Formula, System, Method, Remark, Result
amorphous-phase Ga2O3, "O atom (neighbours Ga at 1.84 Å (which has 4 O), Ga at 1.89 Å (4 O), Ga at 1.93 Å (4 O)), undefected host, quenched structure no. 7, broadening width 1 eV, energies corrected to reproduce the experimental peak in ZnO", LAK with a full core hole on r2SCAN geometries, such values missed their lab check; a learned potential made the glass, onset of the O K-edge absorption (where the cross-section reaches 0.25 Mb) 532.92 eV; centroid of the O K-edge absorption (over 528 to 548 eV) 538.81 eV; peak energy of the O K-edge absorption (1st of 2 peaks) 534.3 eV; peak energy of the O K-edge absorption (2nd of 2 peaks) 538.3 eV
amorphous InGaZnO4 quenched at 270 K/ps, "mean spectrum of 64 random O atoms, non-defective, convolved with a 1 eV broadening function, energies calibrated using the peak observed for ZnO", r2SCAN with a full core hole, such values missed their lab check; a learned potential made the glass, onset of the O K-edge absorption (where the cross-section reaches 0.25 Mb) 531.92 eV; centroid of the O K-edge absorption (over 528 to 548 eV) 538.50 eV; peak energy of the O K-edge absorption (the only peak) 534.3 eV